Computed values

[r2SCAN meta-GGA] interstitial O in a stack of monoclinic HfO2(010) between Mo(110) electrodes with 5.6 more O per nm², 3.3 Å inside the electrode from interface 1, 9.4×10¹³ per cm² (remark: one site in one model): length of the O atom's shortest bond, to Mo = 1.97 Å, Bader charge of the O atom = -1.29 e